Compound  Symmetry  Case  Functional  Remark  Result
W  Im-3m  coherent twin boundary on (112), under 3% compressive strain along the plane's normal, counting the work against that constant stress  LDA on r²SCAN geometries  not checked against measurements  planar fault energy 879 mJ/m²
reaction Cu(cod)* → Cu(cyclo[CCH2CH2CHCHCH2CH2CH])* + H* on Al-terminated θ-CuAl2(001)  -  cod: 1,5-cyclooctadiene  rev-vdW-DF2  this method missed its lab check  activation energy from the adsorbed reactant 1.08 eV
OH-containing amorphous SiO$_2$ (OH/Si molar ratio 1/6, cell composition Si$_{36}$O$_{75}$H$_6$)  -  one CH4 molecule, at rest in the lowest-energy site of one cell, centered 3.34 Å from the nearest atom of the pristine glass, shortest H–H contact 2.57 Å  r²SCAN+rVV10  the glass is a bond-switching model  sum of the net Bader charges of the molecule's atoms 0.01 e; greatest distance between bonded atoms of the molecule 1.093 Å; displacement of the most displaced atom of the amorphous host 0.03 Å; strain energy stored in the glass 0.00 eV
gaseous MgCl(NH2)⁻  -  doublet, anion of: amidochloromagnesium  ωB97X-D3(BJ)  -  E$_{ZPE}$ 0.668 eV; lowest vibrational frequency in the harmonic approximation 120 cm-1; ω$_{max}$ (harmonic) 3638 cm-1